DFT results

AgCuO2 (space group P2/m)
functional: DFT-HSE06
calculated smallest direct gap: 1.10 eV
calculated band gap with SOC: 0.52 eV
calculated direct band gap with SOC: 1.09 eV

CuAg2Zn4 (space group P1)
functional: DFT-r2SCAN
Cu 3d partial density of states at the Fermi level per eV per Cu atom: 0.062
Ag 4d partial density of states at the Fermi level per eV per Ag atom: 0.036
Zn 3d partial density of states at the Fermi level per eV per Zn atom: 0.005

Y4Mg3Ni2 (space group P2/m)
functional: DFT-r2SCAN
remark: metallic, and in good metals electrons carry most of the heat
bulk modulus divided by modulus of rigidity: 2.01
longitudinal elastic wave velocity (v_l): 4.43 km/s
speed of sound (transverse waves): 2.42 km/s
v_m: 2.70 km/s
characteristic Debye temperature Θ: 279 K
theoretical minimum κ_L: 0.62 W/m·K

MnGaAlSe4 (space group I-4)
functional: r2SCAN with spin–orbit coupling
MAE density: 0.070 MJ/m³
E_MCA: 0.075 meV per magnetic atom

K2NiRh2Se6 (space group C2/m)
functional: DFT-r2SCAN
volume per atom: 24.2 Å³/atom

Ca2Cu2Au (space group C2/m)
functional: DFT-r2SCAN
volume per atom: 21.6 Å³/atom

SrAg2SiS4 (space group I222)
functional: r2SCAN with spin–orbit coupling
spin-splitting energy ΔE (VB): 0.00 meV
spin splitting Δ_CB: 0.00 meV

NiCu (space group P63/mmc)
functional: DFT-r2SCAN
interband contribution to ε_2 at 3 eV: 11
interband contribution to ε_2 at 5 eV: 4.9

SrMoO3(HAsO4)·H2O (space group C2/c)
functional: DFT-r2SCAN
energy above the convex hull: 44 meV/atom
cohesive energy (E_coh): 4.66 eV per atom
density: 3.79 g/cm³

BaSr7Mo8O24 (space group P2)
functional: r2SCAN+U
mean atoms-in-molecules (AIM) charge on Ba: 1.56 e
mean atoms-in-molecules (AIM) charge on Sr: 1.64 e
mean atoms-in-molecules (AIM) charge on Mo: 2.33 e
mean atoms-in-molecules (AIM) charge on O: -1.32 e

Sr2Pd6Ge (space group C2/m)
functional: DFT-r2SCAN
calculated energy gap: 0.00 eV

Ba2HoRuO6 (space group Fm-3m)
functional: DFT-r2SCAN
largest local spin moment inside an atomic sphere, neglecting 4f moments: 1.57 μ_B

Co5Pt4 (space group I4/mmm)
functional: DFT-r2SCAN
interband contribution to ε_2 at 0.5 eV: 99
interband contribution to ε_2 at 0.75 eV: 62
interband contribution to ε_2 at 1 eV: 52
interband contribution to ε_2 at 1.25 eV: 47
interband contribution to ε_2 at 1.5 eV: 35
interband contribution to ε_2 at 2 eV: 26

Cr5Ge3B (space group P63/mcm)
functional: DFT-r2SCAN
spontaneous magnetization: 0.80 T
spin polarisation at the Fermi level: 46 %

spodiosite-type Ca2(AsO4)Cl
functional: r2SCAN shifted to the HSE06 gap
direct absorption edge (α = 1 μm⁻¹): 6.27 eV
calculated blueshift of the absorption onset from the bandgap: 0.50 eV
direct absorption edge (α = 10 μm⁻¹): 6.99 eV
α at 589 nm (direct transitions only): 0.00 per μm
ideal PCE at 0.5 μm absorber thickness (direct transitions only): 0.0 %

BaPdO3 (space group C2/m)
functional: DFT-r2SCAN
energy offset between the first and second valence bands: 0.00 eV